ZrTa2C3 (I4/mmm), -1.2% uniaxial strain along [100] by DFT (PBEsol) => V/N 11.4 Å³/atom
Eu3SnSeTe3 (R3m) by DFT (PBEsol) => V/N 31.2 Å³/atom